Computed values

r2SCAN with HSE06 band edges run on YRh on Si(001) (remark: this method failed its lab check) finished: electron barrier height = 0.06 eV, hole barrier height = 1.06 eV
r2SCAN+rVV10 run on P4/nmm InBi(001) on P-6m2 TaN(11-20) finished: ideal work of separation (W_sep) = 1.95 J m-2, shortest film–substrate distance = 2.44 angstrom, contact potential difference V_CPD = -0.24 eV
DFT-HSE06 run on cubic Si(110) covered by tetragonal Ga2AsP(112) [zincblende (110)], coincidence cell 2 (remark: not checked against measurements) finished: valence band discontinuity ΔE_v (positive if higher in Ga2AsP) = -0.07 eV, conduction band discontinuity ΔE_c (positive if higher in Ga2AsP) = 0.56 eV
r2SCAN+rVV10 with HSE06 band edges run on orthorhombic SnS(100) covered by orthorhombic YF3(010) finished: valence band discontinuity ΔE_v (positive if higher in YF3) = -5.89 eV, conduction band discontinuity ΔE_c (positive if higher in YF3) = 3.20 eV